DFT results

crystal & case & method & local spin population from Voronoi analysis [electrons] \\
\hline
silicon (Si) & substitutional Se (Se_Si), charge +1, spin 1/2, about Td symmetry, nucleus: Si with 4 Si at 2.35 to 2.36 Å, 3.86 Å from the atom with the most spin, mean of 12 alike & PBEsol on HSE06 geometries & 0.006 \\